DFT results

1. TlSe-type TlInSe2: r2SCAN + SOC (remark: The undoped crystal's own electrons and holes change the coefficient by 10 μV/K or more up to 10¹⁸ per cm³ at 900 K, and the second set's often at heavier doping and lower temperature too. Those values hang on the gap, and on giving electrons and holes the same relaxation time. r2SCAN usually makes a gap too narrow. HSE06 gives these bands a gap of 0.89 eV) undoped carriers of each sign (600 K) 2.5e+16 per cm³, undoped carriers of each sign (900 K) 5e+17 per cm³
2. orthorhombic Rb2PrCl5 (Pnma, no. 62): r2SCAN+rVV10 highest phonon frequency 257 cm-1, highest longitudinal phonon frequency at gamma 257 cm-1, mean phonon frequency 129 cm-1, Debye temperature of the mean phonon frequency 247 K, widest phonon gap 0 cm-1, zero point energy 23.9 meV/atom
3. Zr2Pd2InBi (I-42d): HSE06 + SOC undoped Seebeck coefficient (a, 300 K) -302 μV/K, undoped Seebeck coefficient (a, 600 K) -169 μV/K, undoped Seebeck coefficient (a, 900 K) -132 μV/K, undoped Seebeck coefficient (c, 300 K) -291 μV/K, undoped Seebeck coefficient (c, 600 K) -219 μV/K, undoped Seebeck coefficient (c, 900 K) -179 μV/K
4. monoclinic Cd2Sn2AsP3 (C2, no. 5): HSE06 + SOC undoped Seebeck coefficient (best conducting, 600 K) -559 μV/K, undoped Seebeck coefficient (best conducting, 900 K) -358 μV/K, undoped Seebeck coefficient (second, 600 K) -576 μV/K, undoped Seebeck coefficient (second, 900 K) -364 μV/K, undoped Seebeck coefficient (third, 600 K) -590 μV/K, undoped Seebeck coefficient (third, 900 K) -369 μV/K
5. orthorhombic LaCrS3 (Pnma, no. 62): r2SCAN meta-GGA (remark: without LO-TO splitting) top optical phonon 372 cm-1
6. trigonal ZnB2C8N8 (P-3m1, no. 164): r2SCAN+rVV10 rms displacement along one axis at 0 K (Zn) 0.051 Å, rms displacement along one axis at 0 K (B) 0.062 Å, rms displacement along one axis at 0 K (C) 0.071 Å, rms displacement along one axis at 0 K (N) 0.083 Å
7. K4CaU3O12 (Im-3m): r2SCAN meta-GGA energy above hull 0.0 meV/atom, cohesive energy 5.86 eV/atom, density 5.75 g/cm³, formation energy with spin-orbit coupling -3.095 eV/atom
8. monoclinic Au2B2SeS3 (C2, no. 5): r2SCAN meta-GGA largest electrons' part of the Pockels coefficient 2.40 pm/V
9. hexagonal SmAgPb (P63mc, no. 186), holes: HSE06 hybrid DFT highest power factor over relaxation time (300 K) 0.22 ×10¹⁰ W/(m K² s), highest power factor over relaxation time (600 K) 1.4 ×10¹⁰ W/(m K² s), highest power factor over relaxation time (900 K) 3.9 ×10¹⁰ W/(m K² s)
10. hexagonal BaCuP (P-6m2, no. 187), T = 300 K: r2SCAN meta-GGA lattice thermal conductivity (a) 3.7 W/(m K), lattice thermal conductivity (b) 3.7 W/(m K), lattice thermal conductivity (c) 5.6 W/(m K)
11. monoclinic Ge(SO3)2 (P21/c, no. 14), electrons: r2SCAN + SOC Seebeck coefficient at 600 K (doping 1e+18 per cm³) -528 μV/K, Seebeck coefficient at 600 K (doping 1e+19 per cm³) -331 μV/K, Seebeck coefficient at 600 K (doping 1e+20 per cm³) -150 μV/K
12. β-PbO2 (P42/mnm, no. 136), O 1s core level, reference: IrO2, in space group 136: r2SCAN meta-GGA binding energy from the Fermi level 527.16 eV, binding energy shift -2.84 eV, initial state part of the shift -3.01 eV, screening part of the shift 0.16 eV
13. hexagonal BaSrAs2 (P-62m, no. 189): r2SCAN+rVV10 and r2SCAN electron Frohlich coupling 0.910, electron polaron binding 19 meV, electron polaron mass 0.36 m_e, hole Frohlich coupling 1.21, hole polaron binding 25 meV, hole polaron mass 0.88 m_e
14. rhombohedral Zn3Al2S6 (R3, no. 146): HSE06 hybrid DFT electronic permittivity 4.73, refractive index 2.18, birefringence 0.024, reflectance below the gap 0.137, electronic polarisability 30.2 Å³ per formula unit
15. tetragonal YPS4 (I41/acd, no. 142), T = 600 K: r2SCAN meta-GGA median free path (heat carriers) 26 nm, median speed (heat carriers) 2.7 km/s, median lifetime (heat carriers) 7.9 ps
16. beta-Ge3N4 (P63/m): r2SCAN meta-GGA strongest infrared line 761 cm-1, strongest infrared line's intensity 3966 km/mol, total infrared intensity 7284 km/mol, highest polar longitudinal frequency 931 cm-1
17. monoclinic KCeSiS4 (P21/m, no. 11): r2SCAN+rVV10 energy of formation -1.66 eV/atom
18. rhombohedral Ba3GeO5 (R3m, no. 160): r2SCAN meta-GGA bulk modulus 73 GPa
19. rhombohedral CdGaSbTe (R3m, no. 160): r2SCAN+rVV10 isochoric specific heat at 298 K 0.223 J/(g K)
20. hexagonal Rb3As (P63/mmc, no. 194), electrons: HSE06 + SOC Seebeck coefficient at 600 K (doping 1e+18 per cm³) -259 μV/K, Seebeck coefficient at 600 K (doping 1e+19 per cm³) -166 μV/K, Seebeck coefficient at 600 K (doping 1e+20 per cm³) -57 μV/K
21. chalcopyrite CdGeAs2 (I-42d): r2SCAN+rVV10 mean linear thermal expansion at 300 K 6.1 ppm/K, mean linear thermal expansion from 300 to 1000 K 6.6 ppm/K, fully quasi harmonic thermal expansion at 300 K 6.3 ppm/K, mean Gruneisen parameter at 300 K 0.74, thermal pressure at 300 K 1.2 MPa/K, zero point swelling 0.35 % of volume
22. Rb2ScSi4O10F (I4/m): HSE06 hybrid DFT electronic permittivity 2.43, refractive index 1.56, birefringence 0.023, reflectance below the gap 0.048, electronic polarisability 20.5 Å³ per formula unit
23. orthorhombic ZrSnSe4 (Imm2, no. 44), T = 300 K: r2SCAN+rVV10 cubic forces at classical thermal displacements percent of harmonic 19, four phonon percent of heat carrying phonons scattering 10, tunnelling percent of conductivity 3
24. alpha-Na2PtO3, T = 600 K: r2SCAN meta-GGA lattice thermal conductivity within one 100 nm grain (a) 5.0 W/(m K), lattice thermal conductivity within one 100 nm grain (b) 5.0 W/(m K), lattice thermal conductivity within one 100 nm grain (c) 1.8 W/(m K)